Simulation summary

According to DD-PBE0 on HSE06 geometries, the Be<sub>Ga</sub>–Mg<sub>Ga</sub> center in α-gallium nitride (charge -1, spin 1/2, about C1 symmetry, nucleus: Ga with 4 N at 1.93 to 1.97 Å, 1.97 Å from the atom with the most spin) (remark: the isotropic part lacks core polarization) has an isotropic hyperfine parameter a(⁶⁹Ga) of -91.9 MHz and an axial hyperfine coupling constant b of ⁶⁹Ga (with A∥ = a + 2b) of 2.13 MHz.